DFT results

Compound, Space group, Case, Functional, Remark, Result
4H-SiC, -, "pair made of the C self-interstitial and the C self-interstitial (C_i–C_i), energetically preferred configuration in each charge state", r2SCAN, not checked against measurements, "minimum eigenvalue of the elastic dipole tensor P(q = +2), electron chemical potential at the VBM (positive for a defect that expands the host) 5.9 eV; intermediate principal value of the force dipole tensor (elastic dipole, positive for dilation of the crystal) in the +2 charge state, E_F at the valence band top 21.6 eV; elastic dipole tensor, max. principal value (q = +2, E_F at VBM, > 0 for expansion) 57.1 eV"
alpha-quartz SiO2, -, "pair made of Cu in an interstitial position and Ge on the Si site (Cu_i–Ge_Si), energetically preferred configuration in each charge state", HSE06, not checked against measurements, "minimum eigenvalue of the elastic dipole tensor P(q = +1), electron chemical potential at the VBM (positive for a defect that expands the host) 1.0 eV; intermediate principal value of the force dipole tensor (elastic dipole, positive for dilation of the crystal) in the +1 charge state, E_F at the valence band top 1.6 eV; elastic dipole tensor, max. principal value (q = +1, E_F at VBM, > 0 for expansion) 3.9 eV"
monoclinic Ga2O3, -, "pair made of Hf on the Ga site and Ca on the Ga site (Hf_Ga–Ca_Ga), energetically preferred configuration in each charge state", r2SCAN, not checked against measurements, lowest eigenvalue of the elastic dipole tensor in charge state 0 (positive for lattice expansion) 20.7 eV; median of the three elastic dipole tensor eigenvalues for the defect with charge 0 (positive when the crystal tends to expand) 22.8 eV; largest eigenvalue of the defect force-dipole tensor at charge 0 (positive when the defect expands the lattice) 25.7 eV
c-In2O3, -, "pair made of F in an interstitial position and Mo on the In site (F_i–Mo_In), energetically preferred configuration in each charge state", DD-r2SCAN, the supercell may bias an open shell's anisotropy; not checked against measurements, lowest eigenvalue of the elastic dipole tensor in charge state 0 (positive for lattice expansion) -0.8 eV; median of the three elastic dipole tensor eigenvalues for the defect with charge 0 (positive when the crystal tends to expand) 2.6 eV; largest eigenvalue of the defect force-dipole tensor at charge 0 (positive when the defect expands the lattice) 3.1 eV
orthorhombic HfO2, Pca2_1, "pair made of N on the O site and N on the O site (N_O–N_O), energetically preferred configuration in each charge state", r2SCAN, the supercell may bias an open shell's anisotropy; not checked against measurements, "minimum eigenvalue of the elastic dipole tensor P(q = +3), electron chemical potential at the VBM (positive for a defect that expands the host) 10.9 eV; intermediate principal value of the force dipole tensor (elastic dipole, positive for dilation of the crystal) in the +3 charge state, E_F at the valence band top 13.2 eV; elastic dipole tensor, max. principal value (q = +3, E_F at VBM, > 0 for expansion) 22.8 eV"
2H-AlN, -, "pair made of S on the N site and S on the N site (S_N–S_N), energetically preferred configuration in each charge state", DD-r2SCAN, not checked against measurements, "minimum eigenvalue of the elastic dipole tensor P(q = -1), electron chemical potential at the VBM (positive for a defect that expands the host) 41.4 eV; intermediate principal value of the force dipole tensor (elastic dipole, positive for dilation of the crystal) in the -1 charge state, E_F at the valence band top 41.6 eV; elastic dipole tensor, max. principal value (q = -1, E_F at VBM, > 0 for expansion) 47.3 eV"
wurtzite GaN, P63mc, "Fe on Ga's site next to Zn on Ga's site, in its lowest form at each charge", r2SCAN, not checked against measurements, "minimum eigenvalue of the elastic dipole tensor P(q = -1), electron chemical potential at the VBM (positive for a defect that expands the host) 2.2 eV; intermediate principal value of the force dipole tensor (elastic dipole, positive for dilation of the crystal) in the -1 charge state, E_F at the valence band top 2.2 eV; elastic dipole tensor, max. principal value (q = -1, E_F at VBM, > 0 for expansion) 4.5 eV"
tetragonal ZrSiO4, I4_1/amd, "pair made of an O vacancy and Y on the Zr site (V_O–Y_Zr), energetically preferred configuration in each charge state", r2SCAN, not checked against measurements, "minimum eigenvalue of the elastic dipole tensor P(q = +1), electron chemical potential at the VBM (positive for a defect that expands the host) 4.9 eV; intermediate principal value of the force dipole tensor (elastic dipole, positive for dilation of the crystal) in the +1 charge state, E_F at the valence band top 9.5 eV; elastic dipole tensor, max. principal value (q = +1, E_F at VBM, > 0 for expansion) 18.4 eV"